Q: What does RPA@r2SCAN give for orthorhombic Ti-Au-Zn-Ga compound TiAuZnGa in Pmmm?
A: The formation energy per atom is -0.4 eV/atom.

Task: estimate the MS-B86bl result for rhombohedral aluminum bismuth selenide Al$_2$BiSe in R$\bar{3}$m.
Answer: formation energy per atom 0.0 eV/atom

Q: What does GGA-PBEsol give for trigonal tantalum zirconium carbide Ta$_5$ZrC$_3$ in P3m1?
A: The formation energy per atom is -0.6 eV/atom.

Task: estimate the HSE result for tetragonal magnesium silver lead selenide MgAg$_2$PbSe$_4$ in I$\bar{4}$2m.
Answer: formation energy per atom -0.5 eV/atom

Task: estimate the MACE-MPA-0 (machine-learned potential) result for Mg3Sn2Se5 in R-3m.
Answer: formation energy per atom -0.9 eV/atom

Q: What does SevenNet-0 (machine-learned potential) give for rhombohedral chromium nitride Cr$_3$N$_2$ in R$\bar{3}$m?
A: The formation energy per atom is -0.5 eV/atom.

Q: What does DFT-LDA give for Ba2HgO2Cl2 in C2/m (remark: doubtful: it includes the strain energy of another functional's geometry)?
A: The formation energy per atom is -2.3 eV/atom.

Q: What does DFT-LDA give for BeMg3SeTe3 in Cm (remark: doubtful: it includes the strain energy of another functional's geometry)?
A: The formation energy per atom is -0.8 eV/atom.

Task: estimate the RPA@r2SCAN result for orthorhombic platinum boride PtB$_2$ in Pmmn.
Answer: formation energy per atom 0.2 eV/atom

Q: What does SevenNet-l3i5 (machine-learned potential) give for trigonal Cs$_3$BrI$_2$ in P$\bar{3}$m1?
A: The formation energy per atom is -1.7 eV/atom.

Q: What does r²SCAN give for tetragonal Ru-Co-Ag compound Ru$_2$Co$_3$Ag in P4/mmm?
A: The formation energy per atom is 0.3 eV/atom.

Task: estimate the RPA@PBEsol result for cubic Hf-Ru-Ni-Al compound HfRuNiAl in F$\bar{4}$3m (remark: doubtful: it includes the strain energy of another functional's geometry).
Answer: formation energy per atom -0.6 eV/atom

Task: estimate the r²SCAN result for hexagonal Zr$_4$SnC$_2$Se in P$\bar{6}$m2.
Answer: formation energy per atom -1.2 eV/atom

Q: What does PET-OMat-S (machine-learned potential) give for orthorhombic ordered Cs$_2$AuSb$_{0.5}$As$_{0.5}$ in Amm2?
A: The formation energy per atom is -0.5 eV/atom.

Task: estimate the GGA-PBEsol result for tetragonal strontium silver oxide SrAgO$_2$ in P4/mmm.
Answer: formation energy per atom -1.6 eV/atom

Task: estimate the PBEsol+D3(BJ) result for tetragonal InSbTe$_2$ in P4/mmm (remark: doubtful).
Answer: formation energy per atom -0.1 eV/atom

Q: What does r²SCAN give for trigonal GaIn$_2$As$_2$Sb in P3m1?
A: The formation energy per atom is -0.3 eV/atom.

Q: What does MS2 give for trigonal ZrMoS$_3$Te in P3m1 (remark: doubtful: it includes the strain energy of another functional's geometry)?
A: The formation energy per atom is -0.9 eV/atom.

Task: estimate the r²SCAN result for orthorhombic ordered ScAs$_{0.75}$Sb$_{0.25}$ in Cmmm.
Answer: formation energy per atom -1.5 eV/atom

Task: estimate the DFT-LDA result for MgHf2Sn in P4/mmm.
Answer: formation energy per atom -0.2 eV/atom

Q: What does optB88-vdW give for cubic Li$_3$SbS$_4$ in P$\bar{4}$3m?
A: The formation energy per atom is -1.0 eV/atom.

Q: What does HSE give for tetragonal Ca-Zn-Bi compound CaZnBi in I4/mmm?
A: The formation energy per atom is -0.5 eV/atom.

Q: What does WC give for tetragonal Ca-La-Mg compound CaLa$_2$Mg in P4/mmm?
A: The formation energy per atom is 0.0 eV/atom.

Q: What does r²SCAN give for rhombohedral calcium manganese oxide CaMn$_3$O$_6$ in R3?
A: The formation energy per atom is -2.3 eV/atom.